amorphous InGaO_x (In/Ga = 2/1), O atom (bonded to 2 In and 1 Ga; to 3 In and 1 Ga without the defect; 1.78 Å from the defect) at an O vacancy (charge +2; the missing O was bonded to 2 In and 1 Ga; nearest metals Ga at 2.0 Å, In at 2.3 Å, In at 2.5 Å, Ga at 2.7 Å and In at 3.0 Å); LAK on r2SCAN geometries (remark: such values missed their lab check; a learned potential made the glass); ¹⁷O quadrupole coupling constant (C_Q): 4.48 MHz
amorphous indium gallium zinc oxide with an atomic ratio of In:Ga:Zn = 4:1:1, O atom (bonded to 2 In and 1 Ga; 3.02 Å from the defect) at interstitial H (charge -1; as H on metal; nearest metals Zn at 1.7 Å, In at 1.9 Å, In at 3.1 Å, Zn at 3.2 Å and In at 3.2 Å); LAK on r2SCAN geometries (remark: such values missed their lab check; a learned potential made the glass; usually not the lowest form at this charge); ¹⁷O quadrupole coupling constant (C_Q): 5.09 MHz
amorphous In-Zn oxide (In:Zn = 1:2), O atom (bonded to 4 Zn; 3.05 Å from the defect) at interstitial H (charge -1; as a hydroxyl; nearest metals Zn at 2.2 Å, Zn at 2.4 Å, Zn at 2.5 Å, Zn at 2.5 Å and Zn at 2.6 Å); r2SCAN (remark: such values missed their lab check; a learned potential made the glass; it may ionize in a larger cell; metals trap two of the electrons, and in HSE06 such forms are almost never as stable as charge +1; includes a lasting rearrangement of the glass); ¹⁷O quadrupole coupling constant (C_Q): 2.12 MHz; EFG tensor asymmetry: 0.52
amorphous In-Ga-Zn oxide (In:Ga:Zn = 1:4:1), O atom (bonded to 2 Ga and 1 Zn at 1.86 to 1.97 Å), defect-free, quenched sample 3; r2SCAN (remark: such values missed their lab check; a learned potential made the glass; the sign means little, as η is near 1); ¹⁷O quadrupole coupling constant (C_Q): -4.93 MHz; EFG tensor asymmetry: 0.91
amorphous InGaO_x (In/Ga = 1/1), O atom (bonded to 2 In and 1 Ga; 1.60 Å from the defect) at interstitial H (charge -1; as a hydroxyl; nearest metals Ga at 2.3 Å, Ga at 2.5 Å, In at 2.5 Å, In at 3.2 Å and In at 3.2 Å); HSE06 on r2SCAN geometries (remark: such values missed their lab check; a learned potential made the glass; metals trap two of the electrons, and in HSE06 such forms are almost never as stable as charge +1; includes a lasting rearrangement of the glass; the sign means little, as η is near 1); ¹⁷O quadrupole coupling constant (C_Q): 2.96 MHz
amorphous GaZnO_x (Ga/Zn = 5/1), O atom (bonded to 2 Ga and 1 Zn; 3.43 Å from the defect) at an O vacancy (charge +2; the missing O was bonded to 3 Ga; nearest metals Ga at 2.3 Å, Ga at 2.3 Å, Ga at 2.9 Å, Ga at 3.0 Å and Zn at 3.3 Å); LAK on r2SCAN geometries (remark: such values missed their lab check; a learned potential made the glass; includes a lasting rearrangement of the glass); ¹⁷O quadrupole coupling constant (C_Q): 5.74 MHz
amorphous indium gallium zinc oxide with an atomic ratio of In:Ga:Zn = 1:3:2, O atom (bonded to 3 Ga and 1 Zn; 2.70 Å from the defect) at an O vacancy with one H 3.6 Å away (charge -1; as H on metal; the missing O was bonded to 1 Ga and 3 Zn; the metals nearest to the vacant site are Zn at 1.2 Å, Ga at 1.6 Å, Zn at 2.4 Å, Ga at 3.0 Å and Ga at 3.5 Å); HSE06 on r2SCAN geometries (remark: such values missed their lab check; a learned potential made the glass; metals trap two of the electrons, and in HSE06 such forms are almost never as stable as charge +1); ¹⁷O quadrupole coupling constant (C_Q): 3.03 MHz
amorphous Ga-Zn oxide (Ga:Zn = 1:5), O atom (bonded to 4 Zn; 3.81 Å from the defect) at interstitial H (charge -1; as a hydroxyl; nearest metals Ga at 2.4 Å, Zn at 2.4 Å, Zn at 2.8 Å, Zn at 3.0 Å and Zn at 3.1 Å); r2SCAN (remark: such values missed their lab check; a learned potential made the glass; metals trap two of the electrons, and in HSE06 such forms are almost never as stable as charge +1; includes a lasting rearrangement of the glass; the sign means little, as η is near 1); ¹⁷O quadrupole coupling constant (C_Q): 2.43 MHz; EFG tensor asymmetry: 0.94
amorphous indium gallium zinc oxide with an atomic ratio of In:Ga:Zn = 2:1:2, O atom (bonded to 2 In and 1 Zn; 3.86 Å from the defect) at an O vacancy (charge +2; the missing O was bonded to 2 In and 1 Ga; nearest metals Ga at 2.0 Å, In at 2.2 Å, In at 2.5 Å, Ga at 3.3 Å and Zn at 3.6 Å); HSE06 on r2SCAN geometries (remark: such values missed their lab check; a learned potential made the glass; includes a lasting rearrangement of the glass); ¹⁷O quadrupole coupling constant (C_Q): 2.01 MHz
amorphous In-Ga oxide (In:Ga = 1:5), O atom (bonded to 1 In and 2 Ga at 1.83 to 2.13 Å), defect-free, quenched sample 5; r2SCAN (remark: such values missed their lab check; a learned potential made the glass); ¹⁷O quadrupole coupling constant (C_Q): 5.08 MHz; EFG tensor asymmetry: 0.82
amorphous indium gallium zinc oxide with an atomic ratio of In:Ga:Zn = 1:1:4, O atom (bonded to 2 Ga and 1 Zn; 2.80 Å from the defect) at an O vacancy holding one H (charge +1; as H on metal; the missing O was bonded to 1 In, 1 Ga and 2 Zn; nearest metals Ga at 1.8 Å, Zn at 2.0 Å, In at 2.5 Å, Zn at 2.6 Å and Ga at 3.2 Å); LAK on r2SCAN geometries (remark: such values missed their lab check; a learned potential made the glass; the sign means little, as η is near 1); ¹⁷O quadrupole coupling constant (C_Q): 3.59 MHz
amorphous indium gallium zinc oxide with an atomic ratio of In:Ga:Zn = 2:3:1, O atom (neighbours Zn at 1.96 Å (which has 4 O), In at 2.11 Å (5 O), In at 2.23 Å (6 O), In at 2.46 Å (5 O); 2.14 Å from the defect) at an O vacancy (charge +2; the missing O was bonded to 2 In and 1 Ga; nearest metals In at 1.7 Å, Ga at 2.1 Å, In at 2.5 Å, Ga at 2.8 Å and Zn at 3.0 Å); LAK on r2SCAN geometries (remark: such values missed their lab check; a learned potential made the glass; includes a lasting rearrangement of the glass; the sign means little, as η is near 1); ¹⁷O quadrupole coupling constant (C_Q): -1.36 MHz; EFG tensor asymmetry: 0.98
amorphous InGaZnO4 of low density (4.75 g/cm³), O atom (bonded to 2 In, 1 Ga and 1 Zn; 3.38 Å from the defect) at an O vacancy (charge +2; the missing O was bonded to 1 In and 3 Zn; nearest metals Zn at 2.0 Å, Zn at 2.5 Å, In at 2.5 Å, Zn at 2.9 Å and Zn at 3.2 Å); LAK on r2SCAN geometries (remark: such values missed their lab check; a learned potential made the glass); ¹⁷O quadrupole coupling constant (C_Q): 3.37 MHz
In$_{2}$O$_{3}$ (amorphous), O atom (bonded to 4 In at 2.16 to 2.38 Å), defect-free, quenched sample 6; HSE06 on r2SCAN geometries (remark: such values missed their lab check; a learned potential made the glass); ¹⁷O quadrupole coupling constant (C_Q): 2.91 MHz
amorphous GaZnO_x (Ga/Zn = 1/1), O atom (bonded to 2 Ga and 1 Zn; to 2 Ga and 2 Zn without the defect; 4.00 Å from the defect) at interstitial H (charge -1; as H on metal; nearest metals Zn at 1.6 Å, Zn at 1.7 Å, Ga at 2.8 Å, Ga at 3.3 Å and Zn at 3.4 Å); LAK on r2SCAN geometries (remark: such values missed their lab check; a learned potential made the glass; usually not the lowest form at this charge; includes a lasting rearrangement of the glass); ¹⁷O quadrupole coupling constant (C_Q): 5.34 MHz
amorphous In-Ga oxide (In:Ga = 1:2), O atom (bonded to 2 In and 1 Ga; 2.81 Å from the defect) at an O vacancy holding one H (charge +1; as H on metal; the missing O was bonded to 1 In and 3 Ga; nearest metals Ga at 1.9 Å, Ga at 1.9 Å, Ga at 2.4 Å, In at 2.7 Å and Ga at 3.2 Å); LAK on r2SCAN geometries (remark: such values missed their lab check; a learned potential made the glass); ¹⁷O quadrupole coupling constant (C_Q): 4.78 MHz
amorphous InZnO_x (In/Zn = 2/1), O atom (bonded to 3 In and 2 Zn at 2.00 to 2.54 Å), defect-free, quenched sample 5; HSE06 on r2SCAN geometries (remark: such values missed their lab check; a learned potential made the glass); ¹⁷O quadrupole coupling constant (C_Q): 2.83 MHz
amorphous In-Ga-Zn oxide (In:Ga:Zn = 4:2:3), O atom (neighbours Zn at 1.96 Å (which has 3 O), Zn at 2.00 Å (4 O), In at 2.16 Å (5 O), In at 2.20 Å (4 O); 2.58 Å from the defect) at an O vacancy (charge 0; the missing O was bonded to 2 In and 1 Zn; nearest metals In at 1.8 Å, Zn at 2.0 Å, In at 2.1 Å, In at 3.5 Å and Ga at 3.5 Å); LAK on r2SCAN geometries (remark: such values missed their lab check; a learned potential made the glass); ¹⁷O quadrupole coupling constant (C_Q): -2.11 MHz; EFG tensor asymmetry: 0.65
amorphous indium gallium zinc oxide with an atomic ratio of In:Ga:Zn = 2:1:3, O atom (of a hydroxyl; neighbours Zn at 2.06 Å (which has 4 O), Zn at 2.07 Å (4 O), In at 2.27 Å (5 O); H at 0.967 Å; 0.97 Å from the defect) at an O vacancy holding two H (charge +2; as one H on metal and a hydroxyl; the missing O was bonded to 3 In and 1 Zn; nearest metals In at 2.1 Å, In at 2.1 Å, Zn at 2.5 Å, In at 2.6 Å and Zn at 3.2 Å); r2SCAN (remark: such values missed their lab check; a learned potential made the glass); ¹⁷O quadrupole coupling constant (C_Q): -7.15 MHz; EFG tensor asymmetry: 0.15
amorphous In-Ga-Zn oxide (In:Ga:Zn = 2:1:1), O atom (bonded to 2 In and 1 Zn at 1.96 to 2.10 Å), defect-free, quenched sample 8; r2SCAN (remark: such values missed their lab check; a learned potential made the glass); ¹⁷O quadrupole coupling constant (C_Q): 5.78 MHz; EFG tensor asymmetry: 0.39
amorphous InZnO_x (In/Zn = 1/5), O atom (bonded to 1 In and 3 Zn; 3.78 Å from the defect) at interstitial H (charge +1; as a hydroxyl; nearest metals Zn at 2.3 Å, Zn at 2.3 Å, Zn at 2.6 Å, Zn at 2.6 Å and Zn at 2.7 Å); r2SCAN (remark: such values missed their lab check; a learned potential made the glass); ¹⁷O quadrupole coupling constant (C_Q): 2.03 MHz; EFG tensor asymmetry: 0.14
amorphous indium gallium zinc oxide with an atomic ratio of In:Ga:Zn = 1:3:6, O atom (bonded to 1 In, 1 Ga and 1 Zn; 2.94 Å from the defect) at interstitial H (charge -1; as a hydroxyl; nearest metals Zn at 2.3 Å, Zn at 2.5 Å, Ga at 2.6 Å, Ga at 2.6 Å and Zn at 2.7 Å); HSE06 on r2SCAN geometries (remark: such values missed their lab check; a learned potential made the glass; it may ionize in a larger cell; metals trap two of the electrons, and in HSE06 such forms are almost never as stable as charge +1); ¹⁷O quadrupole coupling constant (C_Q): 5.68 MHz
amorphous indium gallium zinc oxide with an atomic ratio of In:Ga:Zn = 10:1:1, O atom (bonded to 2 In and 1 Ga; 2.76 Å from the defect) at an O vacancy (charge +2; the missing O was bonded to 4 In; nearest metals In at 2.1 Å, In at 2.4 Å, In at 2.4 Å, In at 2.7 Å and In at 3.6 Å); r2SCAN (remark: such values missed their lab check; a learned potential made the glass); ¹⁷O quadrupole coupling constant (C_Q): 3.08 MHz; EFG tensor asymmetry: 0.83
amorphous InGaO_x (In/Ga = 3/1), O atom (bonded to 4 In; 2.85 Å from the defect) at interstitial H (charge -1; as H on metal; nearest metals In at 1.8 Å, Ga at 2.1 Å, In at 2.7 Å, In at 2.9 Å and In at 3.3 Å); HSE06 on r2SCAN geometries (remark: such values missed their lab check; a learned potential made the glass; usually not the lowest form at this charge); ¹⁷O quadrupole coupling constant (C_Q): -2.02 MHz
amorphous indium gallium zinc oxide with an atomic ratio of In:Ga:Zn = 3:1:2, O atom (bonded to 1 In and 3 Zn; 2.67 Å from the defect) at an O vacancy (charge +2; the missing O was bonded to 2 In and 1 Zn; nearest metals Zn at 2.2 Å, In at 2.3 Å, In at 2.4 Å, Zn at 2.7 Å and In at 3.0 Å); HSE06 on r2SCAN geometries (remark: such values missed their lab check; a learned potential made the glass; includes a lasting rearrangement of the glass); ¹⁷O quadrupole coupling constant (C_Q): 2.51 MHz
amorphous InZnO_x (In/Zn = 5/1), O atom (bonded to 3 In; 3.48 Å from the defect) at interstitial H (charge +1; as a hydroxyl; nearest metals Zn at 2.4 Å, In at 2.7 Å, In at 2.8 Å, In at 3.0 Å and In at 3.5 Å); HSE06 on r2SCAN geometries (remark: such values missed their lab check; a learned potential made the glass); ¹⁷O quadrupole coupling constant (C_Q): 3.63 MHz
amorphous Ga-Zn oxide (Ga:Zn = 1:2), O atom (bonded to 1 Ga and 3 Zn at 1.89 to 2.04 Å), defect-free, quenched sample 6; HSE06 on r2SCAN geometries (remark: such values missed their lab check; a learned potential made the glass); ¹⁷O quadrupole coupling constant (C_Q): -2.93 MHz
amorphous In-Ga-Zn oxide (In:Ga:Zn = 3:2:1), O atom (bonded to 2 Ga and 1 Zn; 3.82 Å from the defect) at interstitial H (charge -1; as H on metal; nearest metals Zn at 1.7 Å, Zn at 1.8 Å, Ga at 3.1 Å, Zn at 3.1 Å and Ga at 3.2 Å); LAK on r2SCAN geometries (remark: such values missed their lab check; a learned potential made the glass; usually not the lowest form at this charge); ¹⁷O quadrupole coupling constant (C_Q): 5.40 MHz
amorphous indium gallium zinc oxide with an atomic ratio of In:Ga:Zn = 1:2:1, O atom (bonded to 1 In, 1 Ga and 1 Zn; 2.76 Å from the defect) at interstitial H (charge -1; as H on metal; nearest metals Zn at 1.6 Å, Ga at 1.9 Å, Ga at 3.0 Å, Ga at 3.1 Å and Ga at 3.2 Å); HSE06 on r2SCAN geometries (remark: such values missed their lab check; a learned potential made the glass; usually not the lowest form at this charge); ¹⁷O quadrupole coupling constant (C_Q): 5.71 MHz
amorphous indium gallium zinc oxide with an atomic ratio of In:Ga:Zn = 5:1:6, O atom (bonded to 2 In and 1 Ga; to 3 In without the defect; 2.90 Å from the defect) at an O vacancy (charge +2; the missing O was bonded to 2 In and 2 Zn; nearest metals Zn at 2.2 Å, In at 2.2 Å, Zn at 2.6 Å, In at 2.6 Å and Ga at 3.3 Å); HSE06 on r2SCAN geometries (remark: such values missed their lab check; a learned potential made the glass); ¹⁷O quadrupole coupling constant (C_Q): 5.89 MHz
amorphous indium gallium zinc oxide with an atomic ratio of In:Ga:Zn = 1:1:2, O atom (bonded to 2 In and 1 Zn; 3.53 Å from the defect) at an O vacancy (charge 0; the missing O was bonded to 1 Ga and 2 Zn; nearest metals Zn at 1.6 Å, Ga at 1.6 Å, Zn at 2.1 Å, Zn at 3.3 Å and Ga at 3.3 Å); LAK on r2SCAN geometries (remark: such values missed their lab check; a learned potential made the glass; includes a lasting rearrangement of the glass); ¹⁷O quadrupole coupling constant (C_Q): 4.99 MHz